First-principles data

When CuKrI [P4/nmm, #129] is calculated with r2SCAN+rVV10, the volume is 32.3 Å³/atom.